Simulation summary

crystal, system, functional, remark, "core-level Ir 4f7/2 binding energy (from the Fermi level, calibrated to one measured line) [eV]", core-level Ir 4f7/2 binding-energy shift (relative to the substrate's own line) [eV], initial-state part of the Ir 4f7/2 shift (relative to the substrate's own line) [eV], final-state (screening) part of the Ir 4f7/2 shift (relative to the substrate's own line) [eV]
bare Ir(111), "surface Ir atom (bonded to H and 9 Ir, and to P of the adsorbate; 0.2 Å above the adsorbate-free surface's top heavy atom) beside reacted PH3 (split into PH2 (on Ir) and H (on Ir)), coverage 0.98 per nm²", r2SCAN ΔSCF on r2SCAN+rVV10 geometries, "its lab check passed, but had no case like this; other products may be lower", 60.64, -0.17, -0.35, 0.18